Q: What does r2SCAN+D3(BJ) give for Al2S3 [C2/m] (-1% biaxial strain in the (001) plane)?
A: The mean atomic volume is 22.0 Å³ per atom.

Q: What does GGA-PBEsol give for AlIn3Sb2Bi2 [Fmm2]?
A: The mean atomic volume is 34.7 Å³ per atom.

Q: What does PET-MAD-S 1.6 (machine-learned potential) give for FrKBrCl [P2/m]?
A: The mean atomic volume is 41.0 Å³ per atom.

Q: What does GGA-PBEsol give for Pd2SrSb [R-3m]?
A: The mean atomic volume is 23.2 Å³ per atom.

Q: What does Stillinger-Weber (force field) give for Cd5S3Te2 [I-4m2]?
A: The mean atomic volume is 28.2 Å³ per atom.

Q: What does HSE06 give for Ca2HgGe [Fm-3m]?
A: The mean atomic volume is 25.8 Å³ per atom.

Q: What does r²SCAN give for Bi2Ba2O5 [P21/c]?
A: The mean atomic volume is 18.9 Å³ per atom.

Task: estimate the PET-OMat-S (machine-learned potential) result for Ni4AlSb [F-43m].
Answer: mean atomic volume 13.2 Å³ per atom

Task: estimate the r2SCAN-L result for Sb4O7 [P-1].
Answer: mean atomic volume 14.8 Å³ per atom

Q: What does r²SCAN give for NaH3N3C3O3Cl [R3m] (-2.25% biaxial strain in the (0001) plane)?
A: The mean atomic volume is 13.2 Å³ per atom.

Q: What does r²SCAN give for AgNaF2 [R-3m]?
A: The mean atomic volume is 15.0 Å³ per atom.

Task: estimate the GGA-PBEsol result for Al5GaN3As3 [P3m1].
Answer: mean atomic volume 15.9 Å³ per atom